DFT results

SevenNet-0 (machine-learned potential) run on orthorhombic AgNaSe (Cmme, #67) (remark: doubtful: it relaxed to a cell whose proportions differ from the given one's by over 8%) finished: isotropic shear modulus μ (Hill approximation) = 4.98 GPa, Young's modulus (Voigt–Reuss–Hill average) = 13.85 GPa, Hill-averaged Poisson ratio = 0.391, isotropic aggregate VP = 2.606 km s⁻¹, S-wave velocity of the polycrystalline material = 1.104 km s⁻¹, Debye temperature ΘD from the average sound velocity = 121.8 K
DFT-r2SCAN run on orthorhombic YbCl2 (Pnnm, #58), lattice parameters set to YbBr2 values (remark: 4f levels left out) finished: isotropic shear modulus μ (Hill approximation) = 13.30 GPa, Young's modulus (Voigt–Reuss–Hill average) = 31.29 GPa, Hill-averaged Poisson ratio = 0.176, isotropic aggregate VP = 2.814 km s⁻¹, S-wave velocity of the polycrystalline material = 1.764 km s⁻¹